When the (10-11) surface plane of Al2IrV3 (space group P6/mmm) is calculated with GGA-PBEsol, the surface energy per unit area is 2.41 J/m^2.

We ran r2SCAN+rVV10 on the (001) surface plane of InSbSe3 (space group P2_1/m) and found that its surface energy per unit area is 0.15 J/m^2.

We ran r²SCAN on the (01-12) surface plane of N6H24Tl3Mg8RuF27 (space group R-3) (remark: may be polar) and found that its surface energy per unit area is 0.83 J/m^2.

When the (13-3) surface plane of β-gallium(III) selenide is calculated with r²SCAN, the surface energy per unit area is 0.46 J/m^2.

When the (0001) surface plane of Hf9GeTe17 (space group P3m1) is calculated with r²SCAN, the surface energy per unit area is 0.05 J/m^2.

When the (100) surface plane of Bi5Lu3O12 (space group I-43m) is calculated with r²SCAN, the surface energy per unit area is 0.92 J/m^2.

We ran r2SCAN+rVV10 on the (001) surface of Rb7LiHf22Te48 (space group P1) and found that its surface energy per unit area is 0.31 J/m^2.

We ran r²SCAN on the (100) surface plane of Sr8O7 (space group Fm-3m) and found that its surface energy per unit area is 0.48 J/m^2.

When the (331) surface plane of HgMoTi2 (space group Fm-3m) is calculated with r2SCAN+rVV10, the surface energy per unit area is 2.32 J/m^2.

We ran r2SCAN+rVV10 on the (100) surface plane of SnPbK2Br2Cl4 (space group P2_1/c) and found that its surface energy per unit area is 0.18 J/m^2.

We ran GGA-PBEsol on the (001) surface plane of MoTbSi (space group Pmmn) and found that its surface energy per unit area is 1.02 J/m^2.

When the (0001) surface of Zr3N2F6 (space group P-62m) is calculated with r²SCAN, the surface energy per unit area is 0.75 J/m^2.

We ran r²SCAN on the (10-11) surface plane of Zr3O2 (space group R-3c) and found that its surface energy per unit area is 1.77 J/m^2.

When the (100) surface of ThV2Si2N (space group P4/mmm) is calculated with r²SCAN, the surface energy per unit area is 1.91 J/m^2.

When the (100) surface plane of W35C36 (space group Cm) is calculated with r²SCAN, the surface energy per unit area is 3.39 J/m^2.

We ran r²SCAN on the (133) surface plane of Cd7Ca8As6Se6 (space group Cm) and found that its surface energy per unit area is 0.57 J/m^2.

When the (11-20) surface of SrNiO2 (space group R-3) (no spin) is calculated with r²SCAN, the surface energy per unit area is 0.54 J/m^2.

We ran r²SCAN on the (10-14) surface plane of TaZrC2 (space group P6_3/mmc) and found that its surface energy per unit area is 2.61 J/m^2.

When the (221) surface of NiCuZn2 (space group P4/mmm) (no spin) is calculated with r²SCAN, the surface energy per unit area is 1.60 J/m^2.

When the (111) surface plane of PdCaGe3 (space group Pm-3n) is calculated with GGA-PBEsol, the surface energy per unit area is 0.79 J/m^2.

When the (10-13) surface plane of wurtzite aluminum antimonide (space group P6_3mc) is calculated with r2SCAN+rVV10, the surface energy per unit area is 0.81 J/m^2.

When the (10-11) surface plane of Ga3Ni3Ge2 (space group R3m) (nonmagnetic calculation) is calculated with r²SCAN, the surface energy per unit area is 1.23 J/m^2.

We ran r²SCAN on the (0001) surface plane of Sc3BiS6 (space group R3) and found that its surface energy per unit area is 0.36 J/m^2.

When the (103) surface plane of Sn5Pt3Ge (space group I-4m2) is calculated with r²SCAN, the surface energy per unit area is 0.56 J/m^2.